DFT results

When tetragonal Fe₄GaRh₂Si (No. 115) is calculated with r2SCAN meta-GGA, the volume is 12 Å³ per atom.
We ran r2SCAN meta-GGA on tetragonal ordered Sr₀.₂Ca₀.₈Pd (No. 123) and found that its interband ε2 (0.5 eV) is 28, its interband ε2 (0.75 eV) is 40, its interband ε2 (1 eV) is 55, its interband ε2 (1.25 eV) is 34, its interband ε2 (1.5 eV) is 20 and its interband ε2 (2 eV) is 8.3.
We ran r2SCAN meta-GGA on tetragonal AlAu₂InSr (No. 129) and found that its calculated band gap is 0.0 eV.
We ran r2SCAN+U on tetragonal CCuO₅Sr₂ (No. 87) and found that its mean Bader basin volume (Sr) is 16.4 Å³, its mean Bader basin volume (Cu) is 10.0 Å³, its mean Bader basin volume (C) is 2.9 Å³ and its mean Bader basin volume (O) is 13.7 Å³.
When tetragonal Ru₂UZn (No. 123) is calculated with r2SCAN meta-GGA, the resistivity times mean free path along worst axis is 24.0 ×10⁻¹⁶ Ω m² and the spin polarisation of current is 8 %.
When monoclinic AsBa₃ClO (No. 11) is calculated with r2SCAN+rVV10, the mean Bader basin volume (Ba) is 29.5 Å³, the mean Bader basin volume (As) is 44.2 Å³, the mean Bader basin volume (O) is 18.4 Å³ and the mean Bader basin volume (Cl) is 38.6 Å³.
We ran r2SCAN meta-GGA on tetragonal Co₂Pd (No. 139) and found that its permittivity at 633 nm (ε1) is -13 and its permittivity at 633 nm (ε2) is 22.
We ran HSE06 hybrid DFT on orthorhombic InSb₂Te₄ (No. 63) and found that its calculated band gap with spin-orbit coupling is 0.00 eV.
When monoclinic As₄Hf₂Pd₄V (No. 6) is calculated with r2SCAN meta-GGA, the plasma frequency is 1.62 eV, the rms Fermi velocity is 2.50 ×10⁵ m/s, the resistivity times mean free path is 51.2 ×10⁻¹⁶ Ω m², the lowest plasma frequency is 1.20 eV, the highest plasma frequency is 1.84 eV and the resistivity times mean free path along best axis is 39.9 ×10⁻¹⁶ Ω m².
We ran r2SCAN meta-GGA on cubic CuFe₄Hf (No. 216) and found that its interband ε2 (3 eV) is 13 and its interband ε2 (5 eV) is 8.9.
When orthorhombic ordered Ba₀.₅Sr₁.₅Sn (No. 26) is calculated with HSE06 hybrid DFT, the calculated least direct gap is 0.59 eV, the calculated band gap with spin-orbit coupling is 0.54 eV and the calculated least direct gap with spin-orbit coupling is 0.54 eV.
We ran r2SCAN meta-GGA on tetragonal La₅SrZn₄ (No. 123) and found that its states at the Fermi level per eV per atom of its element (Sr 4d) is 0.40, its states at the Fermi level per eV per atom of its element (La 5d) is 1.15, its states at the Fermi level per eV per atom of its element (La 4f) is 0.11 and its states at the Fermi level per eV per atom of its element (Zn 3d) is 0.015.
When orthorhombic AgPdZn₅ (No. 74) is calculated with r2SCAN meta-GGA, the unscreened plasma energy of free electrons is 5.91 eV, the least unscreened plasma energy over polarisations is 5.10 eV, the lowest plasmon is 12.15 eV, the plasmonic quality −ε1/ε2 at 633 nm is 0.57, the sunlight absorbed by an opaque piece is 28 % and the daylight through a 10 nm film is 25 %.
When monoclinic Ba₈Pt₄Sr (No. 12) is calculated with r2SCAN meta-GGA, the shear modulus is 8.5 GPa, the Young's modulus is 22.2 GPa, the Poisson ratio is 0.30, the density is 5.47 g/cm³, the hydrostatic bulk modulus is 18.5 GPa and the universal anisotropy index is 0.54.
When Sc13Ni2 (P-1) is calculated with r2SCAN meta-GGA, the electrons per atom (filled shells, Sc 3d) is 1.9, the band centre from the Fermi level (filled shells, Sc 3d) is -1.05 eV, the electrons per atom (filled shells, Ni 3d) is 8.8 and the band centre from the Fermi level (filled shells, Ni 3d) is -2.25 eV.
When triclinic Hf₂N₂O (No. 1) is calculated with r2SCAN shifted to the HSE06 gap, the onset of direct absorption at 1 per μm is 3.67 eV, the calculated onset above band gap is 0.59 eV, the onset of direct absorption at 10 per μm is 4.23 eV, the direct absorption at 589 nm is 0.00 per μm and the efficiency of an ideal solar cell 0.5 μm thick by direct absorption is 1.1 %.
When Hf2Fe3Pt (P63/mmc) is calculated with r2SCAN meta-GGA, the interband ε2 (0.5 eV) is 62, the interband ε2 (0.75 eV) is 59, the interband ε2 (1 eV) is 56, the interband ε2 (1.25 eV) is 50, the interband ε2 (1.5 eV) is 40 and the interband ε2 (2 eV) is 24.
We ran r2SCAN meta-GGA on orthorhombic Au₃CaPd (No. 63) and found that its mean Bader charge (Ca) is 1.48 e, its mean Bader charge (Pd) is -0.22 e and its mean Bader charge (Au) is -0.42 e.
When monoclinic ordered KHg₀.₅Cd₀.₅F₃ (No. 14) is calculated with r2SCAN meta-GGA, the volume is 17 Å³ per atom.
We ran r2SCAN meta-GGA on hexagonal Sc₃Zr (No. 187) and found that its absorption of a small sphere in water (400 to 700 nm) is 16 μm²/μm³ and its absorption of a small sphere in water (700 to 1350 nm) is 5.0 μm²/μm³.
We ran r2SCAN meta-GGA on monoclinic Ga₃Sr₃Zn₈ (No. 12) and found that its unscreened plasma energy of free electrons is 4.01 eV, its least unscreened plasma energy over polarisations is 3.43 eV, its lowest plasmon is 12.07 eV, its plasmonic quality −ε1/ε2 at 633 nm is 0.50, its sunlight absorbed by an opaque piece is 32 % and its daylight through a 10 nm film is 19 %.
We ran r2SCAN meta-GGA on triclinic Ag₅Al₂Zn₂ (No. 2) and found that its interband ε2 (3 eV) is 11 and its interband ε2 (5 eV) is 3.4.
We ran r2SCAN meta-GGA on MnPt6Sn (P4/mmm) and found that its shear modulus is 70.6 GPa, its Young's modulus is 191 GPa, its Poisson ratio is 0.36, its density is 17.8 g/cm³, its hydrostatic bulk modulus is 221 GPa and its universal anisotropy index is 0.32.
When orthorhombic Ba₄GaN₃O (No. 61) is calculated with r2SCAN shifted to the HSE06 gap, the calculated onset above band gap is 0.30 eV, the onset of direct absorption at 10 per μm is 3.28 eV, the direct absorption at 589 nm is 0.00 per μm and the efficiency of an ideal solar cell 0.5 μm thick by direct absorption is 11.6 %.
We ran r2SCAN meta-GGA on hexagonal FeSb₂Sc₆ (No. 189) and found that its plasma frequency is 1.77 eV, its rms Fermi velocity is 2.04 ×10⁵ m/s, its resistivity times mean free path is 34.7 ×10⁻¹⁶ Ω m², its lowest plasma frequency is 1.69 eV, its highest plasma frequency is 1.93 eV and its resistivity times mean free path along best axis is 29.2 ×10⁻¹⁶ Ω m².
We ran r2SCAN meta-GGA on cubic AgTi₃ (No. 223) and found that its interband ε2 (0.5 eV) is 84, its interband ε2 (0.75 eV) is 66, its interband ε2 (1 eV) is 48, its interband ε2 (1.25 eV) is 47, its interband ε2 (1.5 eV) is 46 and its interband ε2 (2 eV) is 19.
When monoclinic Ce₄S₈Tl (No. 12) is calculated with r2SCAN+rVV10, the states at the Fermi level per eV per atom of its element (Tl 6s) is 0.022, the states at the Fermi level per eV per atom of its element (Tl 6p) is 0.016, the states at the Fermi level per eV per atom of its element (Ce 5d) is 0.008, the states at the Fermi level per eV per atom of its element (Ce 4f) is 2.71 and the states at the Fermi level per eV per atom of its element (S 3p) is 0.008.
We ran r2SCAN meta-GGA on orthorhombic In₃LaMgRu (No. 51) and found that its electrons per atom (filled shells, La 5d) is 2.2, its band centre from the Fermi level (filled shells, La 5d) is -2.29 eV, its electrons per atom (filled shells, La 4f) is 0.2, its band centre from the Fermi level (filled shells, La 4f) is -1.34 eV, its electrons per atom (filled shells, Ru 4d) is 7.6 and its band centre from the Fermi level (filled shells, Ru 4d) is -1.87 eV.
When tetragonal ordered Rb₀.₂K₀.₈Br (No. 139) is calculated with r2SCAN+rVV10, the volume is 36 Å³ per atom.
We ran r2SCAN meta-GGA on orthorhombic silver telluride (No. 59) and found that its electrons per atom (filled shells, Ag 4d) is 9.9, its band centre from the Fermi level (filled shells, Ag 4d) is -4.67 eV, its electrons per atom (filled shells, Te 5s) is 1.9, its band centre from the Fermi level (filled shells, Te 5s) is -11.90 eV, its electrons per atom (filled shells, Te 5p) is 4.8 and its band centre from the Fermi level (filled shells, Te 5p) is -3.34 eV.
We ran r2SCAN meta-GGA on TaVMoRu (P4mm) and found that its quadrupole coupling size (V) is 0.612 MHz, its highest NQR line (V) is 0.131 MHz, its field gradient Vzz (Mo) is 6.39 ×10²¹ V/m², its field gradient's asymmetry (Mo) is 0.00, its quadrupole coupling size (Mo) is 3.40 MHz and its highest NQR line (Mo) is 1.02 MHz.
We ran r2SCAN meta-GGA on rhombohedral Ba₃InLaO₁₂W₂ (No. 160) and found that its electrons per atom (filled shells, Ba 5p) is 5.9, its band centre from the valence band top (filled shells, Ba 5p) is -10.19 eV, its electrons per atom (filled shells, La 5d) is 1.1, its band centre from the valence band top (filled shells, La 5d) is -2.83 eV, its electrons per atom (filled shells, La 4f) is 0.2 and its band centre from the valence band top (filled shells, La 4f) is -1.79 eV.